DFT results

| crystal | space group | case | theory | remark | result |
|---|---|---|---|---|---|
| Ti2ZrN2O(110) surface | #107 | 10.9 Å film | GGA-PBE | - | work function Φ 2.41 eV |
| Ca4PBiO | #107 | - | vdW-DF-cx | - | theoretical widest gap in the density of states around E_F 1.122 eV; theoretical gap between the highest occupied and lowest unoccupied levels 1.122 eV |
| VN | P63/mmc | - | GGA-PBE | - | lattice parameter along the a axis 2.751 Å; c-axis length 5.299 Å |
| ordered Ge0.25Si0.75(11-20) surface | #160 | 7.8 Å film, hydrogen-capped | GGA-PBEsol | doubtful: it includes the strain energy of another functional's geometry | excess energy per unit surface area vs. the bulk and free H2 molecules 0.206 J/m^2 |